First-principles data

With HISS, we obtain for the (001) surface of MgY2F8 (C2/m, No. 12) (12.9 Å film) a calculated VBM–CBM gap of 9.44 eV.

Calculations on Cs2CeI3Br3 (P1, No. 1) with HSE06 yield a calculated VBM–CBM gap of 2.00 eV.

Calculations on ScZrN2 (P4/mmm, No. 123) with PBEsol yield a calculated VBM–CBM gap of 0.00 eV.

Calculations on the (10-11) surface of SrMn2F6 (P-31m, No. 162) (14.0 Å film) with r2SCAN+rVV10 yield a calculated VBM–CBM gap of 2.59 eV.

With LDA, we obtain for the (010) surface of ScZr5N6 (C2/m, No. 12) (4.8 Å film) a calculated VBM–CBM gap of 0.00 eV.

Calculations on half-Heusler MnRhSb with WC yield a calculated VBM–CBM gap of 0.00 eV.

Calculations on a two-dimensional crystal of Ag2TeI6 (P-31m, No. 162) (2 layers) with HSE06+D3 yield a calculated VBM–CBM gap of 2.31 eV.

Calculations on the (010) surface of ZrTi2GeO8 (Cmm2) (9.9 Å film) with PBEsol yield a calculated VBM–CBM gap of 1.12 eV.

With r2SCAN, we obtain for the (001) surface of ZrFe4Si2 (P42/mnm, No. 136) (5.5 Å film) a calculated VBM–CBM gap of 0.00 eV.

Calculations on a sheet of Hf2PtS3Se3 (Cm) (1 layer) with r2SCAN+rVV10 yield a calculated VBM–CBM gap of 1.17 eV.

Calculations on the (110) surface of TiNb3 (Fm-3m, No. 225) (9.2 Å film) with r2SCAN+SOC yield a calculated VBM–CBM gap of 0.00 eV.

Calculations on CdHg2Te3 (Cc, No. 9) with N12 yield a calculated VBM–CBM gap of 0.00 eV.

With r2SCAN+rVV10, we obtain for the (001) surface of Ag4Cu (C2/c) (9.2 Å film) a calculated VBM–CBM gap of 0.00 eV.

Calculations on a two-dimensional crystal of ordered GeS0.5Te0.5 (Pmc21, No. 26) (4 layers) with HISS yield a calculated VBM–CBM gap of 0.81 eV.

With r2SCAN-L, we obtain for Cs2VCl4Br2 (I4/mmm) a calculated VBM–CBM gap of 0.00 eV.

With r2SCAN, we obtain for a (11-20) slab of NbInS2 (about 8 Å thick, with V for the outermost Nb) a calculated VBM–CBM gap of 0.00 eV.